First-principles data

At the rev-vdW-DF2 level, gaseous Cr(C12H13)2 (C12H13 has SMILES Cc1cc2c(C)ccc(C)[c-]2c1) (from the crystal with space group P21/c, 6 formula units per primitive cell) shows a dipole moment of 0.67 D and a mean Cr-C bond length of 2.158 Å. According to rev-vdW-DF2, gaseous Ho(C5H4SiMe3)3 (C5H4SiMe3 has SMILES C[Si](C)(C)c1cc[cH-]c1) (from the crystal with space group Pbca, 8 formula units per primitive cell) has a dipole moment of 0.30 D and a mean Ho-C bond length of 2.676 Å. According to ωB97X-D3(BJ), gaseous V(N(CH3)2)3(SiH3) has a dipole moment of 3.30 D. At the ωB97X-D3(BJ) level, gaseous Co(acac)(OOH) (acac: acetylacetonate) shows a dipole moment of 4.57 D. According to ωB97X-D3(BJ), gaseous MoO(OH)Cl2F has a dipole moment of 2.74 D. According to ωB97M-V without VV10//ωB97X-D3(BJ), gaseous Zr(SiH3)(NMe2)3 (name: tris(dimethylamido)(silyl)zirconium) has a dipole moment of 4.11 D. According to rev-vdW-DF2, gaseous Co2(C11H28Si4)(CO)6 (C11H28Si4 has SMILES C#C[Si]([Si](C)(C)C)([Si](C)(C)C)[Si](C)(C)C) (from the crystal with space group Pbca, 8 formula units per primitive cell) has a dipole moment of 3.72 D, a mean Co-C bond length of 1.862 Å and a mean bridged Co-Co distance of 2.450 Å. At the ωB97X-D3(BJ) level, gaseous Mo(CH3N(CH3)NH)I3 shows a dipole moment of 6.97 D.